{"compound": "HfO₂(1̄11) in its monoclinic phase, terminated by 2.3 terminal and 2.3 bridging OH per square nanometre, with OH then replaced by Cl at a density of 3.1 per square nanometre", "system": "recoil ejection of HfCl from the surface, Hf at z_top − 2.51 Å (z_top = highest atom), HfCl kicked as one unit along the outward normal with its shared ligands, bonded to the surface via 6 Hf-O, 1 Hf-Cl and 1 Cl-Hf, A = 1.31 nm², T = 0 K, 24.47 eV recoil, single trajectory, fragment = kicked atoms + ligands that went with them − any that came off", "method": "r2SCAN molecular dynamics", "Δz_frag at t = 95.8 fs [Å]": 3.54, "Δz_frag at t = 115.3 fs [Å]": 4.03, "Δz_frag at t = 137.8 fs [Å]": 4.53, "Δz_frag at t = 161.8 fs [Å]": 5.03, "Δz_frag at t = 187.3 fs [Å]": 5.52, "Δz_frag at t = 214.3 fs [Å]": 6.03}